Calculated properties

HSE06 run on orthorhombic ordered Cs0.5Rb0.5Na2CuS2 [No. 65] (remark: doubtful: it includes the strain energy of another functional's geometry) finished: energy relative to the composition-weighted average of CsNa2CuS2 and RbNa2CuS2 in their I4/mmm forms = 0.693 meV per atom